[r2SCAN+rVV10] orthorhombic Mg2HgS3 (No. 43) (remark: without LO-TO splitting): highest zone-center phonon frequency = 385 cm⁻¹
[Boltzmann equation in the hybrid HSE06] cubic Mg6TiO8 (No. 225): share of the lattice thermal conductivity that is tunnelling between modes at 300 K by the Boltzmann equation in HSE06 = 6.68 %, ratio of the best direction's lattice thermal conductivity to the worst's at 300 K by the Boltzmann equation in HSE06 = 1.00, lattice thermal conductivity in its worst direction at 300 K by the Boltzmann equation in HSE06 = 11.57 W/(m K), mean width of the phonons, as a share of their frequency, in HSE06 at 300 K = 1.6 %, mean lattice thermal conductivity in HSE06 at 300 K = 11.57 W/(m K)